Calculated properties

r²SCAN-D4//ωB97X-D3(BJ) gives the gas-phase dissociative electron attachment e⁻ + Ir(allyl)(CO) → Ir(CO)⁻ + allyl (remark: not checked against measurements) an Eth (thermochemical, 0 K) of 1.60 eV.
harmonic transition-state theory on RPBE//rev-vdW-DF2 predicts that the reaction Ni(CH2CHCH2)(Cp)* → Ni(CH2CHCH2)* + (Cp)* on Al/Ni-terminated NiAl(110) (remark: the saddle is mainly another motion than the bond's breaking) has a log10(k_rev/s⁻¹) at 300 °C, per site at unit coverages of -1.9 and a log10 γ at 300 °C, γ = reaction probability per gas-surface collision of -20.7.
r²SCAN gives an O atom (bonded to 1 Ga and 2 Zn; to 1 Ga and 3 Zn without the defect; 2.79 Å from the defect) at an O vacancy holding one H (charge -1; as H on metal; the missing O was bonded to 4 Zn; nearest metals Zn at 1.6 Å, Zn at 1.8 Å, Zn at 1.9 Å, Zn at 2.1 Å and Zn at 2.9 Å) in amorphous gallium zinc oxide with an atomic Ga:Zn ratio of 1:2 (remark: not checked against measurements; a learned potential made the glass; it may ionize in a larger cell; metals trap two of the electrons, and in HSE06 such forms are almost never as stable as charge +1; without the cell's charged background, about 0.2 eV higher per unit of positive charge; with the core hole its sign may differ) an O 1s binding energy shift in the initial-state approximation, relative to the O mean in the pristine film of -0.46 eV and a ΔEB(O 1s, initial state) with respect to the same site in the defect-free cell of -0.77 eV.
r²SCAN predicts that nickel incorporated on the gallium sublattice in ZB GaAs has a number of unpaired electrons (q = -1) of 2, a number of unpaired electrons (q = -2) of 1, a m_loc(Ni), q = -1, PAW-sphere projection of 1.12 μ_B and a m_loc(Ni), q = -2, PAW-sphere projection of 0.67 μ_B.
r²SCAN+rVV10 predicts that the reaction Al(NMe2)2* + F* → Al vacancy + AlF(NMe2)2(g) at a top Al atom (originally bonded to 3 O and 3 F) on fluorinated α-Al2O3 (0001) surface with an F coverage of 15.3 nm⁻² (1.37 nm² cell) (remark: not checked against measurements; a state may be metastable) has an E_des of the etch product of 2.17 eV.
rev-vdW-DF2 gives SiHCl adsorbate on IrSi(011) with Si termination, indexed with axes b < a < c a shortest adsorbate-to-substrate Si–Ir bond distance of 2.35 angstrom, an internal Si-H bond length of the adsorbate of 1.50 angstrom and an internal Si-Cl bond length of the adsorbate of 2.09 angstrom.
r²SCAN + Landauer transport gives the Σ39 (752)[-111] symmetric tilt grain boundary in CsCl-type IrAl (remark: this method missed its lab check on pure metals' clean boundaries; may not be converged) an areal resistance of 9.54 fΩ m², a R̄ of 74.8 % and a specific Landauer conductance (per unit area) of 0.07839 ×10¹⁵ S/m².
ωB97M-V//ωB97X-D3(BJ) gives the gas-phase dissociation HfI(NMe2)3⁻ → HfI(NMe2)2⁻ + NMe2 (remark: not checked against measurements; the ion is at best metastable; a dipole-bound anion wouldn't show in this basis) an E_diss at 0 K of 3.55 eV.